DFT results

Formula, Symmetry, Case, Theory, Remark, Binding energy E_b of one inserted Cu atom [eV], Partial atomic volume of a single added Cu atom [Å3], net cell magnetic moment change ΔM for one added Cu atom [Bohr magnetons]
Hf5Al3N, P63/mcm, Cu(i) defect, DFT (r2SCAN), -, -1.31, 11.8, 0.00
Ca2TmGaSe5, Cmc21, Cu(i) defect, r2SCAN+rVV10, 4f moments left out, -1.94, 15.9, 0.00
Gd3AlO6, Cmc21, interstitial Cu, DFT (r2SCAN), -, -4.40, 11.2, 1
Ti2AlN, P63/mmc, Cu(i) defect, DFT (r2SCAN), -, -1.21, 9.4, 0.00